HSE06 on r2SCAN geometries run on InGaZnO₄ (amorphous), Ga atom (bonded to 5 O; 3.42 Å from the defect) at an O vacancy (charge +2; the missing O was bonded to 3 In and 1 Zn; nearest metals In at 2.2 Å, In at 2.4 Å, Zn at 2.5 Å, In at 2.5 Å and Zn at 3.1 Å) (remark: such values missed their lab check; a learned potential made the glass) finished: C_Q (e²qQ/h) of ⁷¹Ga = -23.4 MHz